Simulation summary

According to transition-state theory on rev-vdW-DF2//r²SCAN+rVV10, the reaction [C2H3O2]* + Ru(PhEt)(Et-chd) → [C2H3O2]Ru(PhEt)* + Et-chd (Ru(PhEt)(Et-chd) = (1-ethyl-1,4-cyclohexadiene)(ethylbenzene)ruthenium) at a full inhibitor layer of acetic acid (bound by AcOH → C2H3O2* + ½ H2; 5.6 per nm²) on pristine TiN(100) (1.78 nm² supercell, gas pressure 10 Pa) (remark: not checked against measurements; from a constrained structure, not a true saddle; its electronic state is in doubt; the final products' energy is unknown; with estimated vibrations) has a log10 of the net rate per site in s⁻¹ at 150 °C, ignoring competing reactions of -59.8, a log10 of the net rate per site in s⁻¹ at 250 °C, ignoring competing reactions of -48.6 and a log10 of the net rate per site in s⁻¹ at 350 °C, ignoring competing reactions of -41.0.
At the HSE06 level, Cu on Si's site in 3C-SiC in F-43m (in its lowest form at each charge) (remark: the spin is unsure; not checked against measurements) shows a (0/-1) charge transition level above the VBM at -1.5% hydrostatic volume change of 1.388 eV, a (0/-1) charge transition level above the VBM at +1.5% hydrostatic volume change of 1.367 eV, a thermodynamic transition level 0/-1 above the valence band edge for -2% biaxial strain on (001), in the most stable defect orientation of 1.168 eV, a thermodynamic transition level 0/-1 above the valence band edge for +2% biaxial strain on (001), in the most stable defect orientation of 1.136 eV and a Fermi level above EV at which the stable charge state changes between 0 and -1, for the lowest-energy defect orientation at -1% strain under uniaxial stress along [110] of 1.283 eV.
According to PBEsol, w-Al0.67Sc0.33N:Y with Y at 4.17% of cation sites (zero pressure, one Al30Sc16Y2N48 SQS) (remark: not checked against measurements) has an a lattice parameter of 3.303 angstrom and a lattice parameter c of 4.973 angstrom.
According to r2SCAN, an O atom (bonded to 2 Ga and 1 Zn; 3.53 Å from the defect) at an O vacancy (charge 0; the missing O was bonded to 1 In and 3 Ga; nearest metals Ga at 1.8 Å, Ga at 2.3 Å, Ga at 2.3 Å, In at 2.4 Å and Ga at 3.6 Å) in a-InGaZnO4 (remark: such values missed their lab check; a learned potential made the glass; it may ionize in a larger cell) has a ¹⁷O quadrupolar coupling constant C_Q of 5.46 MHz and a quadrupolar asymmetry parameter ηQ of 0.51.
According to ωB97X-D3(BJ), gaseous ReO2Br⁺ (doublet, cation of: bromodioxorhenium) has a q_Hirshfeld(Re) of 1.01 e, a partial charge per O atom (Hirshfeld) of -0.12 e, a q_Hirshfeld(Br) of 0.22 e, a net Hirshfeld spin population at the Re site of 0.89, a Hirshfeld ρs per O atom of 0.04 and a net Hirshfeld spin population at the Br site of 0.03.
According to r2SCAN, the (110) surface of fluorite CoSi2 with one O adatom per cell (periodic surface cell of 120 Å²) (remark: the bare face reconstructs in this cell) has an avg. Si-O bond length, deposit–substrate of 1.68 angstrom.
According to r²SCAN+rVV10, a gain peak (mostly the antisymmetric deformation of CH3 bonded to Ga) in the infrared difference spectrum (after less before, reacting groups only, field normal to the surface, 20 cm-1 line width) of the step O-H* + GaMe3 → O-GaMe2* + CH4 on α-cristobalite SiO2(101) with 4.9 single silanols per nm² (1.6 nm² cell) (remark: such values missed their lab check in r2SCAN+rVV10; the product may have lower forms) has an ω_harm of 1449 cm-1.
According to r²SCAN+rVV10//rev-vdW-DF2, CH2CC(a) → CHCC(a) + H(a) on CoAl(110)-Al/Co (remark: the same calculation in rev-vdW-DF2 missed its lab check; the slab's lower magnetic state isn't used) has a reaction barrier measured from the adsorbed reactant of 0.77 eV.
According to ωB97M-V//ωB97X-D3(BJ), the homogeneous gas reaction BCl3 + H → BCl2 + HCl (abstraction by H) has a heat of reaction ΔH at 298 K of 73.7 kJ mol⁻¹, a Gibbs free energy of reaction at 100 °C and 1 bar of 54.0 kJ mol⁻¹, a Gibbs free energy of reaction at 200 °C and 1 bar of 49.0 kJ mol⁻¹, a Gibbs free energy of reaction at 300 °C and 1 bar of 44.3 kJ mol⁻¹ and a Gibbs free energy of reaction at 400 °C and 1 bar of 39.8 kJ mol⁻¹.
According to r²SCAN-D4//ωB97X-D3(BJ), the gas-phase dissociative ionization e⁻ + MoCl4(NEtMe) → MoCl4 + NEtMe⁺ (rearranged) + 2 e⁻ (remark: not checked against measurements) has a 0 K thermochemical limit for the reaction of 7.15 eV.
At the r²SCAN on HSE06 geometries level, a vacancy of O next to a vacancy of O in monoclinic ZrO2 in P21/c (charge +1, spin 1/2, on the O site with 4 Zr at a mean 2.21 Å and the O site with 3 Zr at a mean 2.09 Å, about C1 symmetry, nucleus: Zr with 6 O at 2.05 to 2.18 Å, 4.14 Å from the atom with the most spin) shows a spin-up minus spin-down electron count in the atom's Voronoi cell of 0.177 electrons.
According to HSE06 on r²SCAN geometries, 3C-SiC (F-43m) with Bi on 3.7% of the Si sites (1.8×10²¹ cm⁻³) (periodic array of neutral dopants, at the undoped r2SCAN lattice, no spin-orbit coupling) (remark: not checked against measurements) has a scattering potential of the dopant for conduction electrons (product of cell volume and r.m.s. matrix element, wave vector change 0.96 Å⁻¹, 0.89 eV from the band edge) of 2 eV Å³.
At the ωB97M-V//PBE0-D3(BJ) level, the gas-phase reaction B(OH) → B + OH (remark: not checked against measurements) shows a bond-breaking enthalpy at 298 K of 666.2 kJ mol⁻¹, a Gibbs free energy of reaction at 298 K and 1 bar of 631 kJ mol⁻¹, a Gibbs free energy of reaction at 500 K and 1 bar of 607 kJ mol⁻¹ and a Gibbs free energy of reaction at 700 K and 1 bar of 582 kJ mol⁻¹.
At the rev-vdW-DF2 level, individual Sn atom on a free-standing 1H-TaS2 monolayer in which O occupies one S site of the upper S plane (deposited from above, final relaxed position) (remark: the same calculation in r2SCAN+rVV10 missed its lab check) shows a height above the mid-plane of the sheet of 2.98 angstrom.
At the PBEsol ΔSCF on r²SCAN geometries level, the S-vacancy pair (S_N–Va_Al) in wurtzite aluminum nitride in P63mc, No. 186 (charge -2, atom: S with 3 Al at 2.20 to 2.23 Å, part of the defect) (remark: such values missed their lab check, which had only other elements) shows a S 2p BE shift referenced to the sulfur-on-nitrogen defect with charge +1 of -2.13 eV.
According to rev-vdW-DF2, the reaction MoOBr3* → MoBr3* + O* on Mo(111) (remark: this method puts whole depositions too far uphill) has a reaction energy relative to isolated adsorbed species, without coadsorbate interactions of -1.67 eV.